Calculated properties

gas-phase reaction GaMe(OMe)2 → Ga(OMe)2 + Me / a collision-limit estimate on r²SCAN-D4//PBE0-D3(BJ) (remark: not checked against measurements) / maximum possible log10 k∞ at 200 °C, k∞ in s⁻¹: -13.9 / maximum possible log10 k∞ at 300 °C, k∞ in s⁻¹: -8.3 / maximum possible log10 k∞ at 400 °C, k∞ in s⁻¹: -4.4
gas-phase reaction ZrCpF3 → ZrCpF2 + F / ωB97M(2)//PBE0-D3(BJ) (remark: not checked against measurements) / reaction enthalpy for bond cleavage at 298 K: 623.2 kJ/mol
unimolecular decomposition of SeF4(g) to SeF3(g) and F(g) / CCSD(T)//ωB97X-D3(BJ) (remark: not checked against measurements) / 0 K bond dissociation energy: 3.98 eV
InGaZnO4 in the amorphous state, Zn atom (bonded to 4 O; 3.80 Å from the defect) at interstitial H (charge -1; as a hydroxyl; nearest metals In at 2.5 Å, In at 2.5 Å, In at 2.6 Å, Zn at 2.9 Å and Ga at 3.1 Å) / HSE06 on r²SCAN geometries (remark: such values missed their lab check; a learned potential made the glass; metals trap two of the electrons, and in HSE06 such forms are almost never as stable as charge +1; includes a lasting rearrangement of the glass; the sign means little, as η is near 1) / ⁶⁷Zn quadrupolar coupling constant C_Q: -27.5 MHz
NbSi2 [P6222], randomly placed Si vacancies, 3.2 per 100 lattice sites, or 5% of the Si sites / DFT (PBEsol) / ρ_calc: 5.63 g/cm3 / (V − V_perfect)/V_perfect at equal number of lattice sites (uncertainty ≥ 0.5 pp): -0.3 %
La-substituted wurtzite Al0.67Sc0.33N (8.33% cation-site substitution), (0001) film, ε_xx = ε_yy = +2%, single SQS cell (Al28Sc16La4N48), single ferroelectric domain / r²SCAN+rVV10 (remark: not checked against measurements) / piezoelectric stress constant e33: 2.94 C/m² / piezoelectric stress constant e31: -0.62 C/m² / piezoelectric stress constant e15: -0.30 C/m² / substrate-clamped piezoelectric coefficient (e31,f): -2.63 C/m²
non-crystalline In–Ga–Zn oxide with [In]:[Ga]:[Zn] = 2:1:2, O atom (neighbours Zn at 1.90 Å (which has 4 O), Zn at 2.05 Å (4 O), In at 2.14 Å (6 O); 2.98 Å from the defect) at an O vacancy (charge +2; the missing O was bonded to 1 In, 1 Ga and 1 Zn; nearest metals Zn at 2.3 Å, Ga at 2.7 Å, In at 3.0 Å, In at 3.1 Å and Ga at 3.4 Å) / r²SCAN ΔSCF (remark: not checked against measurements; a learned potential made the glass; without the cell's charged background, about 0.2 eV higher per unit of positive charge) / E_B(O 1s) − ⟨E_B(O 1s, defect-free film)⟩: -0.72 eV
α-cristobalite SiO2(101) with 4.9 single Si-OH groups per nm², reaction O-Si(nPr)Cl2* + H2O → O-SiCl2(OH)* + C3H8 (co-reactant's ligand exchange; following O-H* + Si(nPr)Cl3 → O-Si(nPr)Cl2* + HCl; the grafted Si is bonded to one O of the surface), A = 1.63 nm² per surface cell / r²SCAN+rVV10 (remark: this method missed its lab check on barriers; a higher saddle may lie on the way) / activation barrier relative to the adsorbed state: 2.21 eV / E_TS relative to separated reactants: 1.47 eV / reverse reaction barrier relative to the adsorbed product state: 2.73 eV
amorphous gallium-zinc oxide (5:1 Ga:Zn), Ga atom (neighbours O at 1.86, 1.92, 1.92, 2.04 and 2.13 Å; nearest metal Zn at 3.02 Å; 4.85 Å from the defect) at an O vacancy (charge +1; the missing O was bonded to 3 Ga; nearest metals Ga at 1.6 Å, Ga at 2.7 Å, Ga at 2.8 Å, Ga at 3.1 Å and Ga at 3.4 Å) / r2SCAN meta-GGA (remark: a learned potential made the glass; this form is never the stable one in HSE06) / s-projected atomic spin population (PAW sphere): 0.004 electrons / α minus β p-electron population in the atom's PAW sphere: 0.002 electrons / net spin of d character in the atom's projector augmented-wave sphere: 0.001 electrons
thermal atomic layer deposition of Mo on Mo(110) from Mo(C6H6)(CO)3 and H2, with Mo(C6H6)(CO)3 dosed first, doses: 10 Pa for 2 s then 100 Pa for 10 s, with 5 s purges / a mean-field microkinetic model on RPBE//rev-vdW-DF2 (worse than guessing on published processes) (remark: this model missed its lab check; the model has no sink for the precursor's carbon, so any that stays limits growth; self-limited growth, with solid C favoured; the precursor alone deposits more if its residues can form a compound; growth that counts as self-limited may still rise with the dose) / net Mo loading per cycle at T = 300 °C: 5.1 atoms/nm² / net Mo loading per cycle at T = 400 °C: 1.2 atoms/nm²
Nb3Be2 [P4/mbm] / PBEsol + Boltzmann transport (remark: the same calculation in r2SCAN missed its lab check; the mean free path is too short for Boltzmann transport to be reliable) / ρ_a(373 K), phonon-limited: 62.2 μΩ·cm / c-axis phonon-limited resistivity at 373 K: 35.9 μΩ·cm / direction-averaged phonon-limited resistivity at 373 K: 50.0 μΩ·cm
interstitial H in amorphous In-Ga-Zn oxide (In:Ga:Zn = 1:1:2), 162-atom sample no. 3 / r²SCAN + transition-state theory (remark: a learned potential made the glass; the activation energy is too high, to judge by measurements) / activation energy of the defect's diffusivity at charge +1, 100 to 400 °C: 0.99 eV / log10 D_0 (cm²/s), q = +1, 100–400 °C: -1.6
clean (0001) facet of Ru, (cyclopentadienyl)tris(dimethylamido)hafnium adsorbed on a full inhibitor layer of diethyl sulfide (bound by Et2S → C2H5S* + C2H5*; 2.5 per nm²), less one molecule per cell,, A = 1.57 nm² per cell / rev-vdW-DF2//r²SCAN+rVV10 (remark: not checked against measurements) / adsorption energy of the intact molecule, negative when bound: -1.47 eV
Sn at the Cu/TaN coincidence phase boundary, (111) plane of Cu against the Ta-terminated (0001) plane of WC-type TaN, solute coverage 1 atom per 0.66 nm², 4:3 coincidence cell, 30° rotation, TaN strained -0.6% and -0.6% / r2SCAN meta-GGA (remark: not checked against measurements; an idealized interface, with no sites tried inside the TaN; the host has moments that may be an artifact; the conductor would break within itself first) / E_seg,FS (solute, bulk Cu substitutional site to TaN fracture surface, negative if bound): -1.60 eV
the gas-phase silylation SiBr4 + Si2H6 → SiH3SiBr3 + SiH3Br / transition-state theory with Eckart tunneling on PW6B95-D3(BJ)//ωB97X-D3(BJ) (remark: not checked against measurements) / log10(k_∞/cm³ molecule⁻¹ s⁻¹) at 100 °C: -46.6 / log10(k_∞/cm³ molecule⁻¹ s⁻¹) at 200 °C: -39.7 / log10(k_∞/cm³ molecule⁻¹ s⁻¹) at 300 °C: -35.2 / log10(k_∞/cm³ molecule⁻¹ s⁻¹) at 400 °C: -32.0
tetragonal (P42/nmc) Hf0.5Zr0.5O2 with Mg on 3.12% of the cation sites, compensating vacancies on 1.56% of the O sites and uncompensated vacancies on 3.12% of the O sites, stress-free, one quasi-random Zr16Hf15MgO61 cell / r2SCAN meta-GGA (remark: not checked against measurements; the tetragonal cell is distorted, and is tetragonal only on average; the cell is held, and may deform if free) / mean electronic dielectric constant: 5.32
SiClI3 adsorbed on Si-terminated TaSi2(10-12) / rev-vdW-DF2 / ΔE_ZPE upon adsorption: 0.01 eV / Bader charge on the adsorbate (net): -0.04 e / Δφ on adsorption at 1.53 nm² per adsorbate: -0.36 eV / highest harmonic wavenumber of the adsorbate: 528 cm⁻¹
uncovered (111) face of iridium, C atom (in C6H18N3Si; bonded to 3 H and N; C-N 1.45 Å) of reacted SiH(NMe2)3 (split into C6H18N3Si (on Ir) and H (on Ir)), surface concentration Γ = 0.98 nm⁻² / PBEsol ΔSCF on r²SCAN+rVV10 geometries (remark: not checked against measurements; other products may be lower; the hole is probably overscreened in this small cell) / C 1s core-level shift (CLS) referenced to C with 3 H and one N as bonded neighbors in the free SiH(NMe2)3 molecule, corrected by adding the work function of the adsorbate-free surface: 0.16 eV
gas-phase dissociation AlMe(OSiH3) → Al(OSiH3) + CH3 / r²SCAN-D4//ωB97X-D3(BJ) (remark: not checked against measurements) / 0 K bond dissociation energy: 1.51 eV
CHCHCHC adsorbed on Rh(111) already carrying 4.0 N adatoms per square nanometre, in-plane cell area 1.01 nm² / rev-vdW-DF2 (remark: this method missed its lab check on clean surfaces; the layer rearranges into a higher form than its reference, and a lower one may exist) / formation energy ΔE_f with respect to gaseous CH4 and H2: 4.30 eV / ΔΔE_ads vs. clean surface (positive = weaker binding): 0.61 eV
amorphous Al2O3 capped with amorphous ZrO2, O atom (bonded to 1 Al at 1.85 Å and 2 Zr at 2.04 to 2.15 Å; 2.9 Å from the defect's centre; 1.7 Å into the amorphous ZrO2 from the interface) at an O vacancy (charge 0; 3.1 Å into the amorphous ZrO2 from the interface) in a stack / HSE06 hybrid DFT (remark: one small model of the interface; includes a wider rearrangement of the stack) / q_O (IAO, ground state): -0.82 e
aqueous [CrF4]²⁻, square planar, quintet / B3LYP-D4/C-PCM with no outer waters / length of the Cr–F bond: 1.965 Å
NH2/NH-terminated amorphous Si3N4 (4.3 NH2/nm², 4.3 NH/nm²), reaction nPrCOOH → C4H7O2* + H* (by O-H scission, opening one of the surface's Si-N bonds; nPrCOOH = butanoic acid), in-plane cell area 1.16 nm², pressure of the gas 10 Pa / transition-state theory on HSE06-D3(BJ)//r²SCAN+rVV10 (remark: r2SCAN+rVV10 missed its lab check on sticking probabilities; its edge-sharing tetrahedra may be unusually reactive; one patch of a glass that a learned potential made; the product can fall back, so it assumes a further step that takes 1 s; the slab has a lower form; with estimated vibrations) / log10 of the site-normalized net reaction rate in s⁻¹ at 150 °C, with competing channels neglected: -1.4 / log10 of the site-normalized net reaction rate in s⁻¹ at 250 °C, with competing channels neglected: -3.7 / log10 of the site-normalized net reaction rate in s⁻¹ at 350 °C, with competing channels neglected: -5.4 / log10 of the site-normalized net reaction rate in s⁻¹ at 450 °C, with competing channels neglected: -6.5
unsupported 6-cation-layer Hf0.5Zr0.5O2 (100) slab cleaved from the monoclinic P21/c phase, hafnium and zirconium occupying alternate planes, 1 HCl added to each face of the 27 Å² cell / r²SCAN+rVV10 (remark: not checked against measurements; sensitive to the arrangement of H) / layer-resolved ECoN, cation layer 1 from the higher-E_vac surface: 5.8 / layer-resolved ECoN, cation layer 2 from the higher-E_vac surface: 6.7 / layer-resolved ECoN, cation layer 3 from the higher-E_vac surface: 6.8 / layer-resolved ECoN, cation layer 4 from the higher-E_vac surface: 6.8 / layer-resolved ECoN, cation layer 5 from the higher-E_vac surface: 6.7 / layer-resolved ECoN, cation layer 6 from the higher-E_vac surface: 5.9